DFT results

A surface Ti atom (bonded to 8 Si, and to Cl of the adsorbate; level with the adsorbate-free surface's top heavy atom; one of 2 alike) beside reacted TaCl5 (split into Cl4Ta (on Si and Ti) and Cl (on Ti)) on pristine (001) facet of C54-type TiSi2 (coverage = 0.64/nm2) was studied in r2SCAN on r2SCAN+rVV10 geometries (remark: the thin slab distorts; the surface is metastable, as it has a lower form; other products may be lower), where its ground-state Bader charge of Ti equals 1.28 e, its final-state Bader charge of Ti, including the core-hole charge equals 0.89 e and its initial-state Ti 2p3/2 CLS range over like atoms (max − min) equals 0.29 eV.

Within r²SCAN, Ti interstitial in a-Ti47N33O20 (largest interstitial voids as initial sites, relaxed, arithmetic mean over sites) (remark: a learned potential made the glass) is found to have a Bader effective charge of Ti at its stable site, positive for electron loss of 1.65 e, a Ti Bader volume at the local minimum of 9.2 Å^3, a local moment on the Ti atom at its resting site of 0.0 Bohr magnetons and a distance from Ti to its nearest neighbor at rest of 2.02 Å.

Within r2SCAN on r2SCAN+rVV10 geometries, a surface Ti atom (bonded to 2 F and 4 O; 1.7 Å below the surface's top heavy atom; one of 6 alike) of fluorinated anatase TiO2(101), with 5.2 terminal F and 5.2 bridging F per nm² (remark: less sure, as electrons probably drifted into a level that the hole pulls down) is found to have a final-state Bader charge of Ti, including the core-hole charge of 2.20 e.

A surface Ti atom (bonded to 5 N, and to F of the adsorbate; 0.1 Å above the adsorbate-free surface's top heavy atom) beside reacted hexafluorobutadiene (split into C4F5 (on Ti) and F (on Ti)) on clean TiN(100) surface (coverage = 0.86/nm2) was studied in r2SCAN on r2SCAN+rVV10 geometries (remark: other products may be lower), where its ground-state Bader charge of Ti equals 2.05 e and its final-state Bader charge of Ti, including the core-hole charge equals 1.69 e.

A Ti atom (bonded to 4 N at 1.90 to 2.22 Å and 2 O at 2.02 to 2.31 Å; 2.6 Å from the defect's centre; in the electrode's outer plane) at an N vacancy (in the electrode's outer plane) in a stack of m-HfO2(010) with TiN(001) top and bottom electrodes and 7.5 additional O atoms per nm² was studied in r²SCAN (remark: one small model of the interface; includes a wider rearrangement of the stack; atoms move off their sites), where its ground-state Bader charge of Ti equals 2.08 e.

A Ti atom (in Cl2Ti; bonded to 2 Cl, and to 4 Ru of the surface) of the adsorbed product of the step TiCl3* → TiCl2* + Cl* (earlier: TiCl4 dissociates at its bond to Cl) on clean Ru(0001) surface (coverage = 0.99/nm2) was studied in r2SCAN on r2SCAN+rVV10 geometries (remark: the product may have lower forms), where its ground-state Bader charge of Ti equals 1.45 e, its final-state Bader charge of Ti, including the core-hole charge equals 1.10 e and its Bader electrons gained by the adsorbate upon core-hole creation (overestimates the charge transfer) equals 1.26.

one Ti atom on free-standing monolayer 1H-MoS2 with two neighbouring S vacancies in the upper face (where it lands from below) was studied in r2SCAN+rVV10, where its electrons lost by Ti according to Bader charge analysis equals 1.32 e, its Ti magnetic moment (Hirshfeld) equals 1.77 Bohr magnetons, its net magnetic moment (spin) equals 2 Bohr magnetons, its shortest Ti-S distance equals 2.37 Å and its shortest Ti-Mo distance equals 3.03 Å.

Within r²SCAN, vacancy-mediated migration of titanium in rhenium (space group P63/mmc, no. 194) (on the Re sublattice, in a pair with one Re vacancy) is found to have a Bader charge of Ti in the lowest-energy configuration of 1.37 e, a local magnetic moment on Ti in the most stable configuration of 0.0 Bohr magnetons, a ΔV_rel (ground state) of -3.0 Å^3 and a shortest Ti-Re distance in the lowest-energy state of 2.62 Å.

A Ti atom (bonded to 4 I, and to 2 Ru and 2 Al of the surface) of intact adsorbed TiI4 on clean RuAl(110) surface (coverage = 1.00/nm2) was studied in r2SCAN on r2SCAN+rVV10 geometries (remark: partly dissociated, with a bond stretched by over 18%; at best metastable, as a reacted form is lower), where its ground-state Bader charge of Ti equals 1.32 e, its final-state Bader charge of Ti, including the core-hole charge equals 0.92 e and its Bader electrons gained by the adsorbate upon core-hole creation (overestimates the charge transfer) equals 1.26.

A Ti atom (bonded to 1 O at 1.80 Å and 5 N at 2.08 to 2.27 Å; in the electrode's outer plane) in a stack of TiN(001)/a-Al2O3/TiN(001) MIM structure with 5.2 added oxygen atoms per nm² was studied in r²SCAN (remark: one small model of the interface; the stack has a lower, rebuilt form), where its ground-state Bader charge of Ti equals 2.07 e.

Within r2SCAN+rVV10, one Ti atom on free-standing pristine monolayer 1H-WS2 (where it lands) is found to have an electrons lost by Ti according to Bader charge analysis of 1.08 e, a Ti magnetic moment (Hirshfeld) of 2.27 Bohr magnetons, a net magnetic moment (spin) of 4 Bohr magnetons, a shortest Ti-S distance of 2.37 Å and a shortest Ti-W distance of 3.03 Å.

Ti_Cu in a-Cu50Ta50 (site average) was studied in r²SCAN (remark: a learned potential made the glass), where its electrons lost by Ti according to Bader charge analysis equals 0.95 e, its QTAIM atomic volume of Ti equals 10.4 Å^3, its Ti magnetic moment equals 0.1 Bohr magnetons and its nearest-neighbour distance from Ti equals 2.44 Å.

Within r²SCAN, Ti on Cu's site at the intrinsic stacking fault on (111) in Cu (space group Fm-3m) is found to have a Bader charge of Ti at the site nearest the fault plane of 1.39 e, a nearest-neighbour distance of Ti at the site closest to the fault plane of 2.566 Å, a Bader charge of Ti far from the fault of 1.39 e, a distance between Ti and its closest neighboring atom, far from the fault of 2.565 Å and a defect relaxation volume away from the fault, in the bulk-like region of 5.2 Å^3.

Within r2SCAN on r2SCAN+rVV10 geometries, a Ti atom (bonded to 4 F, and to Co of the surface) of intact adsorbed TiF4 on adsorbate-free (111) surface of CoSi2 with Si/Co/Si as its top three atomic layers (coverage = 0.91/nm2) is found to have a ground-state Bader charge of Ti of 2.06 e, a final-state Bader charge of Ti, including the core-hole charge of 1.70 e and a Bader electrons gained by the adsorbate upon core-hole creation (overestimates the charge transfer) of 1.23.

one Ti atom on free-standing intact monolayer h-BN under 4% biaxial tension (where the adatom comes to rest) was studied in r2SCAN+rVV10, where its electrons lost by Ti according to Bader charge analysis equals 0.44 e, its Ti magnetic moment (Hirshfeld) equals 3.15 Bohr magnetons, its net magnetic moment (spin) equals 4 Bohr magnetons, its shortest Ti-N distance equals 2.47 Å and its shortest Ti-B distance equals 2.48 Å.

Within r²SCAN, Ti on Si's site at the single Shockley stacking fault (4,2) on (0001) in SiC (space group P63mc) (6H polytype, Zhdanov numbers counted towards the Si face, charge 0) is found to have a Bader charge of Ti at the site nearest the fault plane of 1.82 e, a nearest-neighbour distance of Ti at the site closest to the fault plane of 1.998 Å, a Bader charge of Ti far from the fault of 1.83 e, a distance between Ti and its closest neighboring atom, far from the fault of 2 Å and a defect relaxation volume away from the fault, in the bulk-like region of 5.3 Å^3.

Ti_Ru in a-Ru80P20 (site average) was studied in r²SCAN (remark: a learned potential made the glass), where its electrons lost by Ti according to Bader charge analysis equals 1.46 e, its QTAIM atomic volume of Ti equals 9.1 Å^3, its Ti magnetic moment equals 0.0 Bohr magnetons and its nearest-neighbour distance from Ti equals 2.50 Å.

A Ti atom (bonded to 5 N at 2.05 to 2.16 Å and 1 O at 2.24 Å; bonded to the added O; 2.3 Å into the electrode from the electrode's outer plane that the polarization points towards) at O on N's site (1.1 Å into the electrode from the electrode's outer plane that the polarization points towards) in a stack of orthorhombic Hf0.5Zr0.5O2 between TiN(111) electrodes with 5.6 more O per nm² was studied in r²SCAN (remark: one small model of the interface; the oxide has a head-to-head domain wall), where its ground-state Bader charge of Ti equals 1.82 e.

Within r²SCAN, a Ti atom (bonded to 6 N at 2.10 to 2.14 Å; 4.2 Å into the electrode from the electrode's outer plane) in a stack of amorphous SiO2 between TiN(001) electrodes with 1.7 more O per nm² (remark: one small model of the interface) is found to have a ground-state Bader charge of Ti of 1.81 e.

The complex formed by a native oxygen interstitial and a titanium substitutional on hafnium in monoclinic hafnium(IV) oxide (charge +2, atom: Ti with 8 O at 1.92 to 2.24 Å, part of the defect) was studied in r²SCAN, where its ground-state Bader charge of Ti equals 2.29 e.

Within r2SCAN on r2SCAN+rVV10 geometries, a Ti atom (bonded to 4 N, and to N of the surface) of intact adsorbed Ti(NMe2)4 on amorphous Si3N4 with 4.3 NH2 and 4.3 NH per nm² (coverage 0.86 per nm²) (remark: one small patch, and a learned potential made the glass; the surface is metastable, as it has a lower form; partly dissociated, with a bond stretched by over 18%; a bond of the surface opens) is found to have a ground-state Bader charge of Ti of 2.02 e.

Ti interstitial in a-Ta50C25N25 (largest interstitial voids as initial sites, relaxed, arithmetic mean over sites) was studied in r²SCAN (remark: a learned potential made the glass), where its Bader charge of Ti at the transition state of the easiest hop equals 1.46 e, its atomic volume of Ti from Bader analysis, saddle point of the easiest hop equals 9.8 Å^3, its magnetic moment of Ti at the saddle point of the lowest-barrier hop equals 0.0 Bohr magnetons and its Ti nearest-neighbor distance in the transition state of the easiest hop equals 1.97 Å.

A Ti atom (bonded to 1 O at 1.70 Å and 5 N at 2.13 to 2.47 Å; bonded to the added O; 0.3 Å outside the electrode's outer plane against the amorphous SiO2) at interstitial O (2.0 Å into the amorphous SiO2 from the electrode's outer plane) in a stack of pair of (001) TiN electrodes separated by amorphous HfO2 and amorphous SiO2 (stack enriched in O by 1.7 atoms/nm²) was studied in r²SCAN (remark: one small model of the interface), where its ground-state Bader charge of Ti equals 2.06 e.

Within r²SCAN, Ti migration by the interstitial mechanism in TaC (space group Fm-3m) is found to have a q_Bader(Ti) at the transition state of 1.14 e, a magnetic moment of Ti at the transition state of 0.0 Bohr magnetons, a saddle-point relaxation volume of 22.4 Å^3, a closest Ti-C contact in the saddle-point configuration of 1.92 Å and a closest Ti-Ta contact in the saddle-point configuration of 2.13 Å.